Computed values

crystal & space group & system & theory & calculated widest gap near the Fermi level [eV] & calculated gap between filled and empty levels [eV] & lab value \\
\hline
HgZnSTe & P2 & antimony-on-tellurium substitution (Sb$_{\mathrm{Te}}$) (next to 1 Hg and 3 Zn), 1-in-6 replacement & LDA & 0.435 & 0.000 & - \\
alpha-NiMoO4 & C2/m & Re substituting for Mo (site 2 of 2), 1 in 4 & r2SCAN & 1.547 & 0.000 & undoped NiMoO4 (C2/m): band gap 2.0 eV \\